First-principles data

| Crystal | Space group | Case | Method | Remark | Result |
|---|---|---|---|---|---|
| bare (0001)-oriented Ru | - | band of the symmetric Ru-N stretch of NH bonded to three Ru (one mode per cell) at the reacting site after the step NH2* → NH* + H* (earlier: NH2 is adsorbed alone), 1.0 nm² cell | PBEsol | not checked against measurements; the product may have lower forms | infrared intensity I$_⊥$ (per cell, field perpendicular to the surface plane) 0.3 km/mol |
| NaCl (sodium chloride) | Fm$\bar{3}$m, no. 225 | in tension along [111], other stresses relaxed | RPBE | past the first instability in r2SCAN | Cauchy stress at 52.5% tensile strain 9.58 GPa; Cauchy stress at 55% tensile strain 9.49 GPa; Cauchy stress at 57.5% tensile strain 9.38 GPa |
| bare tetragonal SrTiO3(001), TiO2-ended | - | ordered monolayer of the phosphonic acid C6H7O3P (R-PO(OH)2 → RPO3H* + H*, R = phenyl, H* on a surface anion), 3.3 molecules per nm², 1 per cell | BEEF-vdW on rev-vdW-DF2 geometries | this kind of calculation missed its lab check; such changes were mostly too negative | coating-induced work function change Δφ from the vacuum level shift under flat-band conditions -1.05 eV |
| amorphous In-Zn oxide (In:Zn = 2:1) | - | Zn atom (bonded to 4 O; to 5 O without the defect; 2.35 Å from the defect) at an O vacancy (charge +2; the missing O was bonded to 4 In and 1 Zn; nearest metals In at 2.3 Å, In at 2.3 Å, Zn at 2.4 Å, In at 2.4 Å and In at 2.5 Å) | HSE06 on r2SCAN geometries | such values missed their lab check; a learned potential made the glass | ⁶⁷Zn quadrupole coupling constant (C_Q) 32.5 MHz |